{"compound": "tetragonal Al2GeTe", "space_group": "I-42d", "method": "DFT (PBEsol)", "formation energy [eV/atom]": -0.15}
{"compound": "rhombohedral SrTiF6", "space_group": "R-3m", "system": "(11-20)-oriented surface, 14.3 Å thick", "method": "HISS", "remark": "doubtful: it includes the strain energy of another functional's geometry", "surface energy [J/m2]": 0.12}
{"compound": "trigonal NiAgCu2In2", "space_group": "P3m1", "system": "(11-20)-oriented surface, 4.4 Å thick", "method": "HSE06 hybrid DFT", "remark": "doubtful", "density of states within about 0.2 eV of the Fermi level [states/eV per atom]": 0.288}
{"compound": "rhombohedral Y4N3", "space_group": "R-3m", "system": "(11-20)-oriented surface, 3.5 Å thick", "method": "r2SCAN+D3(BJ)-ATM", "calculated band gap [eV]": 0.00}
{"compound": "tetragonal Pd8Te", "space_group": "I4/mmm", "method": "r2SCAN-L", "density of states within about 0.2 eV of the Fermi level [states/eV per atom]": 1.044}
{"compound": "monoclinic MgCd3Zn2O6", "space_group": "Pm", "system": "Cu_{Zn} center (site 1 of 2), site fraction 1/4", "method": "DFT (PBEsol)", "net spin moment of the cell [μB]": 1.031, "largest spin moment on one atom [μB]": 0.562}
{"compound": "tetragonal La2Ni4GeP3", "space_group": "P-4m2", "system": "Sb_{Ge} center, site fraction 1/4", "method": "optB88-vdW", "remark": "doubtful: it includes the strain energy of another functional's geometry", "substitution energy [eV]": 0.83}
{"compound": "Cu2GeS3", "space_group": "Imm2", "system": "Te substituting for S (next to 2 Cu and 2 Ge), 1 in 15", "method": "MACE-MPA-0 (machine-learned potential)", "substitution energy [eV]": 0.64}